Calculated properties

compound  symmetry  functional  reflectance (λ = 450 nm) [%]  reflectance (λ = 550 nm) [%]  reflectance (λ = 633 nm) [%]  reflectance (λ = 650 nm) [%]
Na2AuSb2  C2/m, monoclinic  r2SCAN+rVV10  43  39  38  37